{"formula": "MoFePtNi", "sg": "I-4m2", "case": "(100) surface, 7.2 Å film", "xc": "AM05", "remark": "doubtful: it includes the strain energy of another functional's geometry", "surface energy [J/m²]": 2.97}
{"formula": "LiAs", "sg": "P21/c", "case": "(100) surface, 10.2 Å film", "xc": "PET-MAD-S 1.6 (machine-learned potential)", "surface energy [J/m²]": 0.23}
{"formula": "Sn₃Pt₇ (1 0 0)", "sg": "C2/m", "case": "d_slab = 22.8 Å", "xc": "N12", "remark": "doubtful: it includes the strain energy of another functional's geometry", "surface energy [J/m²]": 1.06}
{"formula": "Zn2ZrGe2", "sg": "Cmcm", "case": "(001) surface, 9.5 Å film", "xc": "r2SCAN+D3(BJ)-ATM", "surface energy [J/m²]": 1.49}
{"formula": "MgCa₄ (1 1 0)", "sg": "I4/m", "case": "d_slab = 13.6 Å", "xc": "DFT (r2SCAN)", "surface energy [J/m²]": 0.54}
{"formula": "LiRhS2", "sg": "P-3m1", "case": "(10-10) surface, 9.3 Å film", "xc": "DFT-LDA", "remark": "doubtful: it includes the strain energy of another functional's geometry", "surface energy [J/m²]": 1.12}
{"formula": "RhMg₂Ca (0 1 0)", "sg": "Pnma", "case": "d_slab = 7.8 Å", "xc": "PET-MAD-S 1.6 (machine-learned potential)", "surface energy [J/m²]": 0.88}
{"formula": "Sc₃GeS₂ (0 0 1)", "sg": "Immm", "case": "d_slab = 16.7 Å", "xc": "DFT (r2SCAN)", "surface energy [J/m²]": 1.14}
{"formula": "BeO (1 1 0)", "sg": "F4̄3m", "case": "d_slab = 13.4 Å", "xc": "hybrid DFT (HSE06)", "surface energy [J/m²]": 1.52}
{"formula": "Pd₃Ca₂Sb₂ (1 0 0)", "sg": "C2/m", "case": "d_slab = 14.9 Å", "xc": "optB88-vdW", "remark": "doubtful: it includes the strain energy of another functional's geometry", "surface energy [J/m²]": 0.86}
{"formula": "Zr4Cu3", "sg": "I4/mmm", "case": "(100) surface, 8.0 Å film", "xc": "DFT (r2SCAN)", "surface energy [J/m²]": 2.01}
{"formula": "VK₂Br₆ (1 1 1)", "sg": "Fm3̄m", "case": "d_slab = 17.6 Å", "xc": "r2SCAN+D3(BJ)-ATM", "surface energy [J/m²]": 0.12}